Simulation summary

We ran DFT-r2SCAN on the (111) facet of orthorhombic Ag8SiS6 and found that its γ_surf is 0.39 J m⁻².
We ran DFT-r2SCAN on Zn11Mn3 in Immm, orthorhombic and found that its V/N is 14.7 Å3/atom.
When Nb3N2 in Immm, orthorhombic (temperature: 300) is calculated with Boltzmann equation in r²SCAN (remark: without scattering by electrons; metallic, and in good metals electrons carry most of the heat; the lattice part leaves out scattering by electrons, so may be too high), the average κ_L (r2SCAN, 300 K) is 26.54 W m⁻¹ K⁻¹, the lattice thermal conductivity along the least conductive direction at room temperature (BTE, r2SCAN) is 19.60 W m⁻¹ K⁻¹ and the ratio of maximum to minimum directional lattice thermal conductivity at room temperature from the Boltzmann transport equation with the r2SCAN functional is 1.68.
We ran r²SCAN+rVV10 on the (11-20) facet of ScBi3O6 in R-3, rhombohedral and found that its γ_surf is 0.45 J m⁻².
When HfMnI6 in P-31c, trigonal is calculated with r²SCAN+rVV10, the E_form is -0.95 eV/atom.
When In3La in Pm-3m, cubic is calculated with r²SCAN+rVV10, the V/N is 26.6 Å3/atom.
We ran DFT-r2SCAN on the (130) facet of BiTi3 in Cmcm, orthorhombic and found that its γ_surf is 1.04 J m⁻².
We ran DFT-r2SCAN on GaRh3Sr2 in R-3m, rhombohedral and found that its √⟨v_F²⟩ is 5.15 10⁵ m/s, its a-axis plasma frequency is 3.68 eV, its plasma energy along the b direction is 3.68 eV and its plasma energy along the c direction is 4.04 eV.
We ran DFT-r2SCAN on the (20-1) facet of In4HgTe3 in C2/m, monoclinic and found that its γ_surf is 0.19 J m⁻².
When CuCoHf2Ge2 in P21/m, monoclinic (wavelength: 633, thickness: 10) is calculated with DFT-r2SCAN, the minimum plasma energy over polarizations is 1.33 eV, the ω_p,mid/ω_p,max (principal values) is 0.87, the reflectivity at 633 nm is 50 %, the plasmonic FOM (−Re ε/Im ε) at 633 nm is 0.00, the lightness index L* is 75 and the colour coordinate a* is 1.
When Zr8Mg in C2/m, monoclinic is calculated with DFT-r2SCAN, the modulus of rigidity is 40 GPa and the modulus of elasticity is 105 GPa.
When chalcopyrite CuAlSe2 in I-42d (carriers: holes) is calculated with PBEsol, with HSE06's band energies, the μ_h (best axis, full matrix elements) is 160 cm²/Vs, the basal-plane hole mobility (tetragonal, trigonal or hexagonal crystal) is 84 cm²/Vs, the c-axis hole mobility (tetragonal, trigonal or hexagonal crystal) is 160 cm²/Vs, the product of the hole mobility and the 3/2 power of the relative DOS effective mass is 75 cm²/Vs, the hole transport relaxation time τ_h is 52 fs and the absolute value of the Seebeck coefficient S at p = 10¹⁸ cm⁻³ (p-type, same model) is 430 μV/K.
We ran DFT-r2SCAN on CrLaSe3 in Pnma, orthorhombic and found that its D_calc is 6.23 g cm⁻³, its energy above the lowest-energy combination of other phases is -13 meV/atom and its energy of cohesion is 4.60 eV/atom.
When InRb2Ge4As7 in Cm, monoclinic is calculated with Boltzmann equation in the hybrid HSE06, the κ_C/(κ_P + κ_C) at room temperature (phonon BTE, HSE06) is 5.79 % and the mean frequency-normalised phonon linewidth at room temperature from HSE06 Boltzmann transport is 1.65 %.
When InNaK2As2 in Ibam, orthorhombic is calculated with r²SCAN+rVV10 with the gap of HSE06, with independent particles, the largest principal refractive index in the long-wavelength limit is 2.79 and the single-oscillator energy E_0 is 3.6 eV.
When Hf4CaN6 in Cmcm, orthorhombic is calculated with PBE0, the electronic dielectric constant is 7.37, the lowest zone-center optical phonon frequency is 39 cm-1 and the ω_max(Γ) with LO–TO splitting is 871 cm-1.
We ran DFT-r2SCAN on the (110) facet of MoLi5O5 in C2/m, monoclinic and found that its γ_surf is 0.92 J m⁻².
When AgGaO2 in R-3m (temperature: 300) is calculated with Boltzmann equation in PET-MAD, on a structure that the potential relaxed and DFT didn't, the wave-like tunneling fraction of κ_L at room temperature from the Boltzmann transport equation with a machine learning potential is 1.00 %, the MLIP-BTE ratio of four-phonon to total scattering for heat-conducting modes at room temperature is 13.0 %, the phonon mean free path at 50% cumulative lattice thermal conductivity at room temperature (BTE, machine-learning potential) is 41.5 nm, the a-axis lattice thermal conductivity at room temperature (BTE, machine-learned potential) is 19.54 W m⁻¹ K⁻¹, the κ_L along b at room temperature (BTE, MLIP) is 19.54 W m⁻¹ K⁻¹ and the κ_L along c at room temperature (MLIP-BTE) is 26.00 W m⁻¹ K⁻¹.
We ran r²SCAN+rVV10 on Ge3SbTe6 in P21/m and found that its D_calc is 6.17 g cm⁻³, its energy above the lowest-energy combination of other phases is 97 meV/atom, its energy of cohesion is 2.98 eV/atom and its density of states at the Fermi level is 0.24 per eV per atom.
When CsFe2As2 in I4/mmm is calculated with DFT-r2SCAN, the D_calc is 5.39 g cm⁻³, the energy above the lowest-energy combination of other phases is -80 meV/atom and the energy of cohesion is 3.56 eV/atom.
We ran DFT-r2SCAN on NdOCl in P4/nmm and found that its κ_L along a at room temperature (BTE, r2SCAN) is 7.78 W m⁻¹ K⁻¹, its component of the lattice thermal conductivity tensor along b at room temperature (DFT-r2SCAN, BTE) is 7.78 W m⁻¹ K⁻¹, its κ_L,c(300 K) from DFT (r2SCAN) + phonon BTE is 2.12 W m⁻¹ K⁻¹, its phonon mean free path at 50% cumulative lattice thermal conductivity at room temperature (BTE, r2SCAN) is 10.6 nm, its average lattice thermal conductivity κ_L at room temperature without isotope scattering (Boltzmann transport equation, r2SCAN) is 5.98 W m⁻¹ K⁻¹ and its 4-phonon to total scattering rate ratio τ_4ph⁻¹/τ_tot⁻¹ for heat-carrying modes at room temperature (r2SCAN) is 9.7 %.
When MnLaSbO6 in P312, trigonal is calculated with r²SCAN+U (remark: without scattering by spins), the κ_ph,a (300 K, r2SCAN+U BTE) is 9.22 W m⁻¹ K⁻¹, the b-axis κ_L at room temperature from the phonon BTE with r2SCAN+U is 9.22 W m⁻¹ K⁻¹, the r²SCAN+U Boltzmann transport lattice thermal conductivity κ_lat along [001] at room temperature is 7.19 W m⁻¹ K⁻¹, the r2SCAN+U Boltzmann-transport lattice thermal conductivity κ_l along the highest-κ direction at room temperature is 9.22 W m⁻¹ K⁻¹ and the average lattice thermal conductivity of the isotopically pure crystal at room temperature (BTE, r2SCAN+U) is 8.56 W m⁻¹ K⁻¹.
When MoCoSi in Pnma is calculated with r²SCAN, at 300 K with vibrations, the r2SCAN volume at room temperature including vibrational effects is 12.54 Å3/atom.
When B1 ThAs (no spin) is calculated with DFT-r2SCAN, the D_calc is 9.39 g cm⁻³, the energy of cohesion is 5.99 eV/atom and the density of states at the Fermi level is 0.648 per eV per atom.
When NiNb3 in Pm-3n, cubic is calculated with DFT-r2SCAN, the √⟨v_F²⟩ is 2.66 10⁵ m/s, the a-axis plasma frequency is 3.19 eV, the plasma energy along the b direction is 3.19 eV and the plasma energy along the c direction is 3.19 eV.
When Cu3Sr2O5 in Cmmm, orthorhombic is calculated with DFT-r2SCAN, the E_form is -1.70 eV/atom.
When Al4CaO7 in C2/c, monoclinic is calculated with Boltzmann equation in r²SCAN, the coherence fraction κ_C/(κ_P + κ_C) at 600 K from r2SCAN BTE calculations is 20.22 %, the ratio of maximum to minimum directional lattice thermal conductivity at 600 K from the Boltzmann transport equation with the r2SCAN functional is 1.53, the lattice thermal conductivity along the least conductive direction at 600 K (BTE, r2SCAN) is 4.24 W m⁻¹ K⁻¹, the mean fractional phonon linewidth at T = 600 K from r²SCAN Boltzmann transport calculations is 2.54 % and the average κ_L (r2SCAN, 600 K) is 5.13 W m⁻¹ K⁻¹.
We ran DD-r²SCANH with spin-orbit coupling on barite-type BaSeO4 and found that its computed E_g is 8.24 eV.
We ran r²SCAN+rVV10 on NaCs3S2 in Ibam, orthorhombic and found that its κ_L along a at room temperature (BTE, r2SCAN) is 0.51 W m⁻¹ K⁻¹, its component of the lattice thermal conductivity tensor along b at room temperature (DFT-r2SCAN, BTE) is 0.57 W m⁻¹ K⁻¹, its κ_L,c(300 K) from DFT (r2SCAN) + phonon BTE is 0.94 W m⁻¹ K⁻¹, its phonon mean free path at 50% cumulative lattice thermal conductivity at room temperature (BTE, r2SCAN) is 8.2 nm, its average lattice thermal conductivity κ_L at room temperature without isotope scattering (Boltzmann transport equation, r2SCAN) is 0.67 W m⁻¹ K⁻¹ and its r2SCAN BTE 4ph share of heat-carrying phonon scattering at room temperature is 15.4 %.
When the (10-14) facet of Sn4Au2Pt in R-3m, rhombohedral is calculated with r²SCAN+rVV10, the γ_surf is 0.80 J m⁻².
We ran HSE06+D3 on Y2Te2Se in Immm, orthorhombic and found that its computed smallest direct gap is 1.21 eV and its D_calc is 5.57 g cm⁻³.
When Ga7Cu2Rh in P4/mnc, tetragonal is calculated with DFT-r2SCAN, the modulus of rigidity is 48 GPa and the modulus of elasticity is 126 GPa.